DFT results

Formula	Symmetry	System	Functional	Remark	Result
monoclinic SrTi3O7	P21/m, no. 11	+2% uniaxial deformation along [100], cell otherwise fixed	rigid-ion Morse (force field)	-	energy relative to the unstrained cell 3.186 meV/atom; uniaxial stress, positive in tension 3.937 GPa
In4AsSb3	Amm2	-	hybrid DFT (HSE06)	-	computed band gap 0.0 eV
monoclinic HfZrCo2B6	C2/m, no. 12	-	r2SCAN+rVV10	doubtful: it includes the strain energy of another functional's geometry	energy of formation -0.7 eV/atom
alpha-Ta5Si3	I4/mcm, no. 140	-	DFT-LDA	-	density of states within about 0.4 eV of the Fermi level 0.518 states/eV per atom